{"compound": "ordered Ge0.25Si0.75C", "space_group": "R3m", "system": "external pressure of 10 GPa", "method": "GGA-PBEsol", "length of lattice vector a [angstrom]": 2.881, "unit-cell parameter c [angstrom]": 34.51, "density ρ [g/cc]": 4.114, "mean distance to the closest neighbouring atom [angstrom]": 1.804, "minimum first-shell coordination distance d_min of C [angstrom]": 1.728, "distance from carbon to the furthest atom in its first coordination sphere [angstrom]": 1.963}
{"compound": "alpha-Bi", "method": "GGA-PBE", "length of lattice vector a [angstrom]": 4.584, "unit-cell parameter c [angstrom]": 12.12, "density ρ [g/cc]": 9.443, "mean distance to the closest neighbouring atom [angstrom]": 3.106, "experimental value": "a = 4.535, c = 11.814 Å (A7, hexagonal axes), density 9750 kg/m³, or 9.75 g/cm³ (at STP)"}
{"compound": "HfZr2SiO8", "space_group": "I-4", "system": "external pressure of 20 GPa", "method": "GGA-PBE", "length of lattice vector a [angstrom]": 4.869, "unit-cell parameter c [angstrom]": 10.17, "density ρ [g/cc]": 7.123, "mean distance to the closest neighbouring atom [angstrom]": 1.860, "minimum first-shell coordination distance d_min of Si [angstrom]": 1.656, "distance from silicon to the furthest atom in its first coordination sphere [angstrom]": 1.656}
{"compound": "pyrite-type CdS2", "space_group": "Pa-3", "method": "GGA-PBEsol", "length of lattice vector a [angstrom]": 6.289, "density ρ [g/cc]": 4.714, "mean distance to the closest neighbouring atom [angstrom]": 2.278, "experimental value": "a = 6.303 Å (pyrite)"}